With r2SCAN, we obtain for tetragonal IrO4Ta (I41md) (at 300 K) a lattice thermal conductivity within one 100 nm grain (a) of 7.6 W/(m K), a lattice thermal conductivity within one 100 nm grain (b) of 7.6 W/(m K) and a lattice thermal conductivity within one 100 nm grain (c) of 7.0 W/(m K).